DFT results

1. Ca4Te3O (Pm-3m, cubic): MS1 (remark: doubtful: the cell and its end members may not have kept one structure) enthalpy of mixing ΔH_mix from the Fm-3m end members CaO and CaTe 420.9 meV atom⁻¹